compound	case	functional	remark	electron affinity [eV]
WSTe	sheet, +1% biaxial strain in its plane	DFT-PBEsol	doubtful	3.1
BiSbTe₃	2D sheet	DFT-HSE06	doubtful	4.2
SrBrI	2D sheet	DFT-PBEsol	doubtful	2.3
PbSn₃O₄	2D sheet	HSE06@PBE	doubtful	2.0
Sn₄S₅Se₃	2D sheet, -1% uniaxial strain in its plane, at right angles to a shortest lattice vector	PW91	doubtful	5.1
Al₅InTe₃Se₃	2D sheet, +4% biaxial strain in its plane	revPBE	doubtful	3.9
BO₂N	2D sheet, -1% uniaxial strain in its plane, at right angles to a shortest lattice vector	DFT (LDA)	doubtful	7.6
TiS₂	2D sheet, on the lattice of TiSe2	r²SCAN+SOC	-	5.7
Sn₃S₂Se₄	2D sheet	DFT-r2SCAN	doubtful	5.2
HgBiSeS₂	2D sheet	LAK	-	4.1
BiInSe₃	2D sheet, -0.8% biaxial strain in its plane	HSE06@PBE	doubtful	4.8
InTe	2D sheet	PBE+D4	-	3.8
VS₂	2D sheet, on the lattice of NbS2	DFT-PBE	-	5.9
NiBr₂	2D sheet	DFT-PBE	-	5.2
MnSb₂Se₂Te₂	2D sheet	DFT-PBE	-	4.5
Al₂SeS	2D sheet, on the lattice of Ga2SeS	DFT-PBEsol	-	4.1
Ga₄N₃Cl₃	2D sheet, -1% uniaxial strain along a shortest lattice vector	HSE06@PBE	doubtful	3.7
MoWTe₄	2D sheet	DFT-PBE	-	3.1
Hf₂SSe₃	2D sheet, +1.5% biaxial strain in its plane	DFT-PBE	-	5.0
ZrTiSn₂S₈	2D sheet, -3% biaxial strain in its plane	DFT-HSE06	-	6.0
SnBiSbTe4	sheet	PBEsol+SOC	-	4.8
Bi₂S₃	2D sheet, -1% biaxial strain in its plane	WC	-	5.5
InSe	2D sheet	DFT-PBE	-	4.5
TiSnS₄	2D sheet, +4.8% biaxial strain in its plane	DFT-PBE	-	6.3